Calculated properties

| Crystal | System | Method | Remark | Core-level Ru 3d5/2 binding energy (from the Fermi level, calibrated to one measured line) [eV] | Core-level Ru 3d5/2 binding-energy shift (relative to the substrate's own line) [eV] |
|---|---|---|---|---|---|
| clean Ru(0001) surface | surface Ru atom (bonded to 9 Ru, and to O and C of the adsorbate; level with the adsorbate-free surface's top heavy atom) beside reacted W(CO)6 (split into C5O5W (on Ru) and CO (on Ru)), adsorbed at an areal density of 0.99/nm² | RPBE ΔSCF on r2SCAN+rVV10 geometries | its lab check passed, but had no case like this; other products may be lower | 279.87 | -0.13 |